Simulation summary

* Pm-3m ErMg(100) on a P-43m Cu3NbSe4(100) substrate: r²SCAN+rVV10 (remark: this method failed a lab check: work of separation) work of separation 2.17 J/m²
* Hf2Ga3/H-terminated diamond(001) contact: DFT-r2SCAN interface energy 1.78 J/m²
* Mn3Zr–ZrO2 interface: r²SCAN with HSE06 band edges (remark: a learned potential made the glass; doubtful) hole barrier 4.096 eV
* Pm-3m ThRh3(100) on an I4mm BaSrTi2O6(110) [perovskite (100)] substrate: r²SCAN+rVV10 (remark: this method failed a lab check: work of separation) work of separation 2.99 J/m²
* V3Mn–ZrO2 interface: r²SCAN with HSE06 band edges (remark: a learned potential made the glass; doubtful) hole barrier 3.974 eV
* Pm-3m ThRh3(111) on Fm-3m Mg2Ge(111): r²SCAN+rVV10 shortest distance across 2.50 Å, interface dipole 1.08 eV
* C(0001) (graphite structure)/Rh(001) interface: r²SCAN+rVV10 spacing 1.94 Å
* Ge in place of Si at the interface of TiC(111) on 4H-SiC(000-1), 3.05×10¹⁴ per cm²: DFT-r2SCAN (remark: the cell has a built-in field; an idealized interface; this method failed its lab check on Si and Ge) electron barrier 0.40 eV, hole barrier 2.20 eV
* 1L HfSe2 contacted by ZrC(100): r²SCAN+rVV10 with HSE06 band edges (remark: this method failed a lab check: a barrier's change between two contacts, against spectra) electron barrier 0.172 eV, hole barrier 0.964 eV
* HfPt3/6H-SiC(0001) contact: r²SCAN with HSE06 band edges (remark: this method failed its lab check) electron barrier 1.18 eV, hole barrier 1.73 eV
* Yb3Si5 on AlN(000-1): DFT-r2SCAN interface energy 1.74 J/m²
* Nb2C(01−12) (anti-CdI2 structure)/Cd(0001) interface: r²SCAN+rVV10 work of separation 2.58 J/m², work of adhesion (at most twice the metal's surface energy) 0.92 J/m², contact angle 0 degrees, spacing 2.05 Å